When (111) cleavage through a layer of interstitial H in Si (Fd-3m) (Γ_H = 7.8 nm⁻² (1 per primitive 2D cell), cell charge q = 0, cleaved between atomic planes spaced by 2.36 Å) is calculated with r²SCAN (remark: the guests' form in the crystal is probably only metastable; on a k-mesh that may miss the band edges), the calculated band-gap energy at an unrelaxed cleavage opening of 2.2 Å is 0.57 eV.